DFT results

r²SCAN+rVV10 run on Ru (0001), bare, reaction TaCl5 → TaCl4* + Cl* at a full inhibitor layer of (dimethylamino)trimethylsilane (bound by SiMe3(NMe2) → SiC5H14N* + ½ H2; 1.9 per nm²), less one molecule per cell,, 1.57 nm² cell (remark: an unconfirmed saddle) finished: Bader atomic charge of the Ru atom taking part in the reaction, at the transition state = 0.10 e, Bader atomic charge of the Ta atom taking part in the reaction, at the transition state = 1.99 e, Bader atomic charge of the Cl atom taking part in the reaction, at the transition state = -0.56 e